First-principles data

| crystal | system | functional | remark | result |
|---|---|---|---|---|
| aqueous reaction Si(OH)(NH2)2(N(SiH3)2) + H3PO4 → Si(OH)(NH2)2(OP(O)(OH)2) + SiH3(NHSiH3) | 1 molar in pure water, molecules treated as undissociated, explicit solvent omitted | r2SCAN-D4/SMD//B3LYP-D4 | checked against only a few measurements | ΔG of reaction (25 °C) -69.5 kJ/mol |
| H2O2 + InCl2(SbH2)(H2O) → H2O + InCl2(OSbH2)(H2O) (in water) | 1 molar in pure water, molecules treated as undissociated, explicit solvent omitted | PBE0-D3(BJ)/SMD//B3LYP-D4 | checked against only a few measurements | ΔG of reaction (25 °C) -260.1 kJ/mol |
| H2O + SiF(OH)(OSiH3)2 → HF + Si(OH)2(OSiH3)2 (in water) | 1 molar in pure water, molecules treated as undissociated, explicit solvent omitted | ωB97M-V/SMD//B3LYP-D4 | checked against only a few measurements; the continuum hydrates HF too weakly | ΔG of reaction (25 °C) 30.9 kJ/mol; ΔE_elec of reaction 40.3 kJ/mol |
| HBr + S(GeH3)(GeH2OH) → GeH2Br(OH) + SH(GeH3) (in water) | 1 molar in pure water, molecules treated as undissociated, explicit solvent omitted | PBE0-D3(BJ)/SMD//B3LYP-D4 | checked against only a few measurements | ΔG of reaction (25 °C) -36.8 kJ/mol |
| H3PO4 + GeCl3(OGeH3) → P(O)(OH)2(OGeCl3) + GeH3(OH) (in water) | 1 molar in pure water, molecules treated as undissociated, explicit solvent omitted | ωB97M-V/C-PCM//B3LYP-D4 | checked against only a few measurements | ΔG of reaction (25 °C) 21.9 kJ/mol |
| H2O2 + SiH(OH)3 → H2O + Si(OH)4 (in water) | 1 molar in pure water, molecules treated as undissociated, explicit solvent omitted | ωB97M-V/SMD//B3LYP-D4 | checked against only a few measurements | ΔG of reaction (25 °C) -445.9 kJ/mol; ΔE_elec of reaction -464.2 kJ/mol |
| H2O2 + SiH(GeH3)(SiH3)2 → H2O + Si(OH)(GeH3)(SiH3)2 (in water) | 1 molar in pure water, molecules treated as undissociated, explicit solvent omitted | ωB97M-V/C-PCM//B3LYP-D4 | checked against only a few measurements | ΔG of reaction (25 °C) -390.7 kJ/mol |
| HCl + Ge(OH)2(SiH3)2 → GeCl(OH)2(SiH3) + SiH4 (in water) | 1 molar in pure water, molecules treated as undissociated, explicit solvent omitted | LC-ωPBE-D3(BJ)/SMD//B3LYP-D4 | checked against only a few measurements | ΔG of reaction (25 °C) -68.9 kJ/mol |